Computed values

[r²SCAN+rVV10] LiPdSn [P4/nmm], wavelength: 633, thickness: 10: smallest principal value of ħω_p = 3.27 eV, middle principal plasma frequency normalised by the highest = 1, reflectivity at 633 nm = 71 %, plasmonic quality factor −ε_1/ε_2 at 633 nm = 0.82, CIELAB L* = 86, a* = -2
[PBEsol] Sr3Hg2 [P4/mbm], wavelength: 555, thickness: 10: smallest principal value of ħω_p = 2.45 eV, middle principal plasma frequency normalised by the highest = 0.79, width of the transparency window above the lowest plasmon = 0.00 eV, reflectivity at 555 nm = 70 %, plasmonic quality factor −ε_1/ε_2 at 555 nm = 1.29, CIELAB L* = 88
[r2SCAN] filled skutterudite LaFe4As12 [No. 204], wavelength: 5000, thickness: 10: smallest principal value of ħω_p = 1.18 eV, middle principal plasma frequency normalised by the highest = 1, reflectivity at 5000 nm = 57 %, plasmonic quality factor −ε_1/ε_2 at 5000 nm = 0.00, CIELAB L* = 77, a* = 1
[r2SCAN] La3Al2O7 [No. 139]: smallest principal value of ħω_p = 0.50 eV, middle principal plasma frequency normalised by the highest = 1, integrated solar absorptance A_sol of an optically flat surface = 81 %, visible light transmittance of a film 10 nm thick = 85 %, plasmonic quality factor −ε_1/ε_2 at 633 nm = 0.00, reflectivity at 633 nm = 12 %
[r2SCAN] B31 nickel monosilicide, wavelength: 633, thickness: 10: smallest principal value of ħω_p = 4.96 eV, middle principal plasma frequency normalised by the highest = 0.96, reflectivity at 633 nm = 49 %, plasmonic quality factor −ε_1/ε_2 at 633 nm = 0.00, CIELAB L* = 77, a* = -4
[r²SCAN+rVV10] In3S4 [No. 215]: smallest principal value of ħω_p = 3.02 eV, middle principal plasma frequency normalised by the highest = 1, integrated solar absorptance A_sol of an optically flat surface = 73 %, visible light transmittance of a film 10 nm thick = 93 %, plasmonic quality factor −ε_1/ε_2 at 633 nm = 0.00, reflectivity at 633 nm = 8 %
[PBEsol] Y2Te [No. 139], wavelength: 633, thickness: 10: smallest principal value of ħω_p = 2.09 eV, middle principal plasma frequency normalised by the highest = 1, reflectivity at 633 nm = 54 %, plasmonic quality factor −ε_1/ε_2 at 633 nm = 0.23, CIELAB L* = 76, a* = -2
[r2SCAN] TbPt2Cu3 [P6/mmm], wavelength: 1240, thickness: 200: smallest principal value of ħω_p = 3.99 eV, middle principal plasma frequency normalised by the highest = 0.71, reflectivity at 1240 nm = 83 %, plasmonic quality factor −ε_1/ε_2 at 1240 nm = 1.41, CIELAB L* = 82, a* = 0.00
[PBEsol] Pd5InAl2 [No. 139], wavelength: 633, thickness: 10: smallest principal value of ħω_p = 5.56 eV, middle principal plasma frequency normalised by the highest = 0.85, reflectivity at 633 nm = 63 %, plasmonic quality factor −ε_1/ε_2 at 633 nm = 0.62, CIELAB L* = 80, a* = 1
[r2SCAN] CrGa2 [No. 15], wavelength: 633, thickness: 10: smallest principal value of ħω_p = 2.11 eV, middle principal plasma frequency normalised by the highest = 0.92, reflectivity at 633 nm = 59 %, plasmonic quality factor −ε_1/ε_2 at 633 nm = 0.00, CIELAB L* = 80, a* = 1
[r²SCAN+D4] Y4BiTe3 [No. 166]: smallest principal value of ħω_p = 3.94 eV, middle principal plasma frequency normalised by the highest = 1, integrated solar absorptance A_sol of an optically flat surface = 52 %
[r²SCAN+rVV10] tantalum(IV) sulfide [No. 187]: smallest principal value of ħω_p = 0.47 eV, middle principal plasma frequency normalised by the highest = 1, integrated solar absorptance A_sol of an optically flat surface = 71 %, visible light transmittance of a film 10 nm thick = 61 %, plasmonic quality factor −ε_1/ε_2 at 633 nm = 0.00, reflectivity at 633 nm = 25 %
[r2SCAN] NaSrB12 [Fm-3m]: smallest principal value of ħω_p = 3.88 eV, middle principal plasma frequency normalised by the highest = 1, integrated solar absorptance A_sol of an optically flat surface = 59 %, visible light transmittance of a film 10 nm thick = 94 %, plasmonic quality factor −ε_1/ε_2 at 633 nm = 0.00, reflectivity at 633 nm = 4 %
[r2SCAN] Fe8Al3 [R-3m], wavelength: 633, thickness: 10: smallest principal value of ħω_p = 5.25 eV, middle principal plasma frequency normalised by the highest = 1, reflectivity at 633 nm = 58 %, plasmonic quality factor −ε_1/ε_2 at 633 nm = 0.21, CIELAB L* = 80, a* = -2
[PBEsol] BaAgO2 [P4/mmm], wavelength: 633, thickness: 10: smallest principal value of ħω_p = 0.45 eV, middle principal plasma frequency normalised by the highest = 1, width of the transparency window above the lowest plasmon = 0.00 eV, reflectivity at 633 nm = 35 %, plasmonic quality factor −ε_1/ε_2 at 633 nm = 0.00, CIELAB L* = 53
[r2SCAN] Ca3RhC4 [No. 71]: smallest principal value of ħω_p = 1.42 eV, middle principal plasma frequency normalised by the highest = 0.68, integrated solar absorptance A_sol of an optically flat surface = 58 %, visible light transmittance of a film 10 nm thick = 41 %, plasmonic quality factor −ε_1/ε_2 at 633 nm = 0.00, reflectivity at 633 nm = 32 %
[r2SCAN] LaB2C2 [No. 127]: smallest principal value of ħω_p = 3.60 eV, middle principal plasma frequency normalised by the highest = 1, integrated solar absorptance A_sol of an optically flat surface = 57 %, visible light transmittance of a film 10 nm thick = 61 %, plasmonic quality factor −ε_1/ε_2 at 633 nm = 0.00, reflectivity at 633 nm = 26 %
[r2SCAN] AlB2-type yttrium diboride [No. 191]: smallest principal value of ħω_p = 4.80 eV, middle principal plasma frequency normalised by the highest = 1, integrated solar absorptance A_sol of an optically flat surface = 54 %, visible light transmittance of a film 10 nm thick = 48 %, plasmonic quality factor −ε_1/ε_2 at 633 nm = 0.00, reflectivity at 633 nm = 36 %
[PBEsol] Ni2Zn2Ge [P-3m1], wavelength: 555, thickness: 200: smallest principal value of ħω_p = 5.01 eV, middle principal plasma frequency normalised by the highest = 1, reflectivity at 555 nm = 49 %, plasmonic quality factor −ε_1/ε_2 at 555 nm = 0.08, CIELAB L* = 75.3, a* = 4
[r2SCAN] MgTi4N5 [No. 87], wavelength: 633, thickness: 10: smallest principal value of ħω_p = 4.29 eV, middle principal plasma frequency normalised by the highest = 0.67, width of the transparency window above the lowest plasmon = 0.14 eV, reflectivity at 633 nm = 61 %, plasmonic quality factor −ε_1/ε_2 at 633 nm = 1.20, CIELAB L* = 62
[r2SCAN] NaB6 [No. 221], wavelength: 1240, thickness: 10: smallest principal value of ħω_p = 4.98 eV, middle principal plasma frequency normalised by the highest = 1, width of the transparency window above the lowest plasmon = 1.38 eV, reflectivity at 1240 nm = 93 %, plasmonic quality factor −ε_1/ε_2 at 1240 nm = 5.63, CIELAB L* = 68
[r²SCAN+rVV10] LiCa3Te4 [Pm-3m], wavelength: 633, thickness: 10: smallest principal value of ħω_p = 1.94 eV, middle principal plasma frequency normalised by the highest = 1, width of the transparency window above the lowest plasmon = 0.00 eV, reflectivity at 633 nm = 11 %, plasmonic quality factor −ε_1/ε_2 at 633 nm = 0.00, CIELAB L* = 45
[r2SCAN] PrCu2Sn2 [No. 129], wavelength: 500, thickness: 10: smallest principal value of ħω_p = 3.75 eV, middle principal plasma frequency normalised by the highest = 1, reflectivity at 500 nm = 56 %, plasmonic quality factor −ε_1/ε_2 at 500 nm = 0.16, CIELAB L* = 79, a* = -1
[r2SCAN] BaAlGeF [No. 129]: smallest principal value of ħω_p = 0.08 eV, middle principal plasma frequency normalised by the highest = 1, integrated solar absorptance A_sol of an optically flat surface = 68 %, visible light transmittance of a film 10 nm thick = 54 %, plasmonic quality factor −ε_1/ε_2 at 633 nm = 0.00, reflectivity at 633 nm = 31 %